Calculated properties

According to r2SCAN+rVV10, AgGaTe2 [R3m, rhombohedral] has a mean Bader effective charge Q_B of Ag of 0.10 e, a mean Bader effective charge Q_B of Ga of 0.66 e and a mean Bader effective charge Q_B of Te of -0.38 e.
According to r²SCAN, B5Be6Ca3FO16 [P63/m, hexagonal] has a mean Bader effective charge Q_B of Ca of 1.64 e, a mean Bader effective charge Q_B of Be of 1.76 e, a mean Bader effective charge Q_B of B of 2.43 e, a mean Bader effective charge Q_B of O of -1.67 e and a mean Bader effective charge Q_B of F of -0.84 e.
At the r²SCAN level, Co5Mn [Cmmm, orthorhombic] shows a mean Bader effective charge Q_B of Mn of 0.50 e and a mean Bader effective charge Q_B of Co of -0.10 e.
According to r²SCAN, NiSn5Y3 [P-62m, hexagonal] has a mean Bader effective charge Q_B of Y of 1.57 e, a mean Bader effective charge Q_B of Ni of -0.72 e and a mean Bader effective charge Q_B of Sn of -0.80 e.